Computed values

crystal, space group, system, method, remark, result
Cs2CdHgF6, Fm-3m, -, PBE, doubtful, hole mass (harmonic mean over directions) 0.928 m_e
Ca₃O₁₂Ru₂Sc₂Sr, R3, -, SevenNet-l3i5 (machine-learned potential), -, shear modulus (Hill average) 53.08 GPa; Young's modulus (Hill average) 141.6 GPa; highest zone-centre vibration of the computed cell 745.3 cm⁻¹; energy of mixing from Sr2ScRuO6 and Ca2ScRuO6 in the R-3 structure 4.334 meV/atom
CoSiTi, Pnma, "(001) surface plane, 10.4 Å film", MACE-MPA-0 (machine-learned potential), -, surface energy 2.77 J/m²
ilmenite-type MgO₃Sn, R3̄, "(0001) surface plane, 18.8 Å film", rigid-ion Morse (force field), -, surface energy 0.98 J/m²